Formula & Space group & Case & Method & avg. NN distance r$_{NN}$ [angstrom] & Shortest bond length from Si to its first coordination sphere [angstrom] & Maximum first-shell bond length around silicon [angstrom] \\
\hline
Pb$_{3}$Si$_{5}$ & P3m1, No. 156 & [11-20], [1-100] shear strain component = +3% & rev-vdW-DF2 & 2.489 & 2.319 & 2.354 \\